(100) Zr2CoCuGe2 surface [I-42d, no. 122], non-spin-polarized
functional: DFT (r2SCAN)
surface energy: 2.05 J/m²